DFT results

Formula & Space group & System & Theory & Remark & Result \\
\hline
6-atom Pt cluster on the bare TiN(100) surface & - & energetically best arrangement flat on the substrate & r²SCAN+rVV10 & - & shortest intracluster Pt–Pt distance 2.56 angstrom; nearest-neighbor distance to a surface Ti atom 2.38 angstrom; Bader net charge on the supported cluster (positive = electron-deficient) -2.55 e; cluster net spin magnetic moment from Hirshfeld analysis 0.0 μB; E_adh (vs. isolated cluster at its as-adsorbed geometry, positive if bound) 12.41 eV \\
α-cristobalite SiO2(101) with 4.9 Q³ silanols/nm² & - & Ta atom (in C8H24N4Ta; bonded to 4 N, and to O of the surface) of the adsorbed product of the step O-H* + Ta(NMe2)5 → O-Ta(NMe2)4* + HNMe2, 0.61 nm⁻² coverage & PBEsol ΔSCF on r²SCAN+rVV10 geometries & not checked against measurements; the product may have lower forms; less sure for a transition metal in a compound & core-level Ta 4f7/2 binding-energy shift (relative to Ta bonded to 5 N in gaseous Ta(NMe2)5) 0.88 eV \\
diamond cubic Si & Fd-3m & complex of substitutional Al and substitutional S (AlSi–SSi), charge 0, spin 1/2, about Cs symmetry, nucleus: Si with 4 Si at 2.35 to 2.36 Å, 3.65 Å from the atom with the most spin, mean of 2 alike & hybrid DFT (HSE06) & the isotropic part lacks core polarization & weakest principal silicon-29 hyperfine coupling -31.1 MHz; middle principal silicon-29 HFC value by magnitude -33.3 MHz; ²⁹Si HF tensor principal value Aii (largest in magnitude) -38.3 MHz \\
BH2 adsorbed on Cl-precovered Mo(110) with 8.9 Cl atoms per nm² & - & supercell area of 1.12 nm² & rev-vdW-DF2 & the layer rearranges into a higher form than its reference, and a lower one may exist & shortest adsorbate-to-substrate B–Mo bond distance 2.19 angstrom; shortest adsorbate-to-substrate H–Mo bond distance 1.87 angstrom; r_max(B–H), adsorbate-internal bonds 1.30 angstrom \\
OH-terminated amorphous Al2O3 (restructured, HF uptake of 0.9 molecules nm⁻²) & - & 1.11 nm² supercell & HSE06//r²SCAN+rVV10 & a rebuilt layer, which a real surface needn't reach; one patch of a glass that a learned potential made & modification-induced vacuum level shift, measured against the potential deep inside the slab 0.09 eV \\
non-crystalline In–Ga–Zn oxide with [In]:[Ga]:[Zn] = 1:1:2 & - & Zn atom (bonded to 4 O; 2.80 Å from the defect) at an O vacancy holding two H (charge +2; as one H on metal and a hydroxyl; the missing O was bonded to 1 In, 1 Ga and 2 Zn; nearest metals In at 2.0 Å, Zn at 2.2 Å, Zn at 2.4 Å, Ga at 2.6 Å and Zn at 3.5 Å) & HSE06 on r²SCAN geometries & such values missed their lab check; a learned potential made the glass; includes a lasting rearrangement of the glass & ⁶⁷Zn NMR quadrupolar coupling parameter C_Q 10.0 MHz \\
an isolated pair of neutral Te and Pb atoms & - & lowest electronic state found, spin-unrestricted & scalar-relativistic r²SCAN & - & expectation value of S² at a separation of 1.5 Å 0.00; expectation value of S² at a separation of 1.6 Å 0.00; expectation value of S² at a separation of 1.8 Å 0.00; expectation value of S² at a separation of 2 Å 0.00; expectation value of S² at a separation of 2.2 Å 0.00; expectation value of S² at a separation of 2.4 Å 0.00 \\
hydroxylated monoclinic HfO2(-111) surface (2.3 terminal OH/nm², 2.3 bridging OH/nm²) & - & C atom (in C7H9Ru; bonded to H, 2 C and Ru; one of 4 alike) of the adsorbed product of the step O-H* + Ru(EtCp)(dmpd) → O-Ru(EtCp)* + Hdmpd (dmpd = 2,4-dimethylpentadienyl), 0.76 nm⁻² coverage & PBEsol ΔSCF on r²SCAN+rVV10 geometries & not checked against measurements; the product may have lower forms & core-level C 1s binding-energy shift (relative to C bonded to H, 2 C and Ru in gaseous Ru(EtCp)(dmpd), 1.42, 1.43 and 2.20 Å from its heavy neighbours) 0.01 eV \\